Computed values

formula	symmetry	theory	remark	energy of mixing from SrCu3O4 and SrCo3O4 in the P4/mmm structure [meV/atom]
Cu2CoSrO4	#123	optB88-vdW+U	doubtful: it includes the strain energy of another functional's geometry	-22.79